First-principles data

PBEsol gives the (20-1) surface of Zr8C4O3 (space group C2/m) a surface energy of 1.75 J/m2. r²SCAN gives the V₃N₂ (112̄6) surface (space group #167) a work function of 3.81 eV. RPBE gives the (10-10) surface of ZrTe (space group P-6m2) (slab: large) an adsorption energy of H by RPBE of -1.24 eV. HSE06 predicts that Ag₈MnSb₇S₈ (space group #1) has a calculated band gap of 0.09 eV. r²SCAN gives ZrSb (space group #63) a density of 7.43 g/cm³, an energy above competing phases of -47 meV/atom, a cohesive energy of 4.92 eV/atom and a states at Fermi level of 0.62 per eV per atom. r²SCAN gives Sc₂IrCd (space group #47) a calculated band gap of 0.00 eV. r²SCAN predicts that Ba5Bi3 (space group P63/mcm) (remark: the magnetic order is undecided) has a largest atomic moment of 0.06 μB and a magnetisation of 0.03 T. r2SCAN+rVV10 predicts that AgAlGeSe₄ (space group #82) has a bulk modulus of 40 GPa. r2SCANh gives Ag₁₅CuCd₈Si₈S₃₂ (space group #1) a calculated band gap of 2.14 eV. r²SCAN gives CaMn2Ge2 (space group I4/mmm) a density of 5.19 g/cm³, an energy above competing phases of -75 meV/atom, a cohesive energy of 3.78 eV/atom and a states at Fermi level of 0.25 per eV per atom. r2SCAN+U predicts that the CaNiSi₂O₆ (110) surface (space group #15) (remark: with the NH3 split) has an adsorption energy of NH3 on a metal or metalloid ion of -1.30 eV. r²SCAN gives MnZr₂₇Te₂₆ (space group #187) a shear modulus of 56 GPa and a Young's modulus of 141 GPa. r²SCAN predicts that the Zr₅Sb₃S (213̄2) surface (space group #193) has a work function of 3.73 eV. r²SCAN gives cubic Sr₂MgWO₆ a volume of 12.4 Å³/atom. r²SCAN predicts that the Sn₅W₈O₂₂ (101̄1) surface (space group #176) (remark: may be polar) has a surface energy of 0.81 J/m2. the study of a defect (r2SCAN, against HSE06's band edges) gives a vanadium dopant on a zinc site in Zn₃BeSe₄ (space group #215) a defect's formation energy in mid-gap, under the growth that favours it of 1.21 eV.